First-principles data

crystal  system  method  remark  result
monoclinic ZrO<sub>2</sub>  La<sub>Zr</sub>–Y<sub>Zr</sub> center, -1 charge state, S = 1/2, symmetry close to C1  PBEsol on HSE06 geometries  this charge is never the stable one  spin population summed over all La atoms 0.04 electrons; spin population summed over all O atoms 0.98 electrons; spin population summed over all Y atoms -0.01 electrons; spin population summed over all Zr atoms -0.01 electrons
zircon-type ZrSiO<sub>4</sub>  La<sub>Zr</sub>–N<sub>O</sub> center, charge q = 0, electron spin 1, symmetry ≈ Cs  HSE06  the ground state is unsure  spin population summed over all La atoms 0.02 electrons; spin population summed over all N atoms 1.70 electrons; spin population summed over all O atoms 0.30 electrons; spin population summed over all Si atoms 0.00 electrons; spin population summed over all Zr atoms -0.02 electrons